First-principles data

Compound & Space group & System & Method & Remark & Ordinary R$_{H}$ (B ∥ a, B → 0, 295 K) [×10⁻¹⁰ m³/C] & 295 K low-field ordinary Hall coefficient (B along c, electrons negative, holes positive) [×10⁻¹⁰ m³/C] & Direction-averaged ordinary low-field Hall coefficient R$_{H}$ at 295 K (negative for electrons) [×10⁻¹⁰ m³/C] \\
\hline
CaMo6S8 & R-3 & r2SCAN structure & HSE06 + Boltzmann transport with a constant relaxation time & the same calculation in r2SCAN missed its lab check on Hall coefficients for a constant mean free path & 14.7 & 19.7 & 16.3 \\